{"compound": "Br3Cl2O4Y", "space_group": "C2/m, #12", "method": "r²SCAN+rVV10", "density [g/cc]": 3.23, "formation energy with respect to competing phases [meV per atom]": 291, "E_coh per atom [eV per atom]": 3.09}
{"compound": "TcIr", "space_group": "Pmma", "method": "DFT (r2SCAN)", "density [g/cc]": 17.12, "E_coh per atom [eV per atom]": 7.02, "N(EF) [per eV per atom]": 0.604}
{"compound": "HgSO4 (mercury(II) sulfate)", "space_group": "Pmn21, #31", "observed": "density = 6.5 g/cm³", "method": "DFT (PBEsol)", "density [g/cc]": 6.39}
{"compound": "C2K3Pd", "space_group": "Pmmm, #47", "method": "DFT (PBEsol)", "density [g/cc]": 2.13, "N(EF) [per eV per atom]": 0.26}
{"compound": "NaC4N3 (NaTCM)", "space_group": "R-3c, #167", "method": "DFT (r2SCAN)", "density [g/cc]": 1.68, "formation energy with respect to competing phases [meV per atom]": 322, "E_coh per atom [eV per atom]": 5.60}
{"compound": "1212-type Ba2Cu2O7TlY", "method": "r²SCAN+rVV10", "density [g/cc]": 7.31, "formation energy with respect to competing phases [meV per atom]": -8, "E_coh per atom [eV per atom]": 5.16}
{"compound": "IrKSe2", "space_group": "R-3m, #166", "method": "DFT (r2SCAN)", "density [g/cc]": 7.06, "E_coh per atom [eV per atom]": 4.03}
{"compound": "CdGaSbSe", "space_group": "R3m, #160", "method": "r²SCAN+rVV10", "density [g/cc]": 5.59, "formation energy with respect to competing phases [meV per atom]": 13, "E_coh per atom [eV per atom]": 2.92}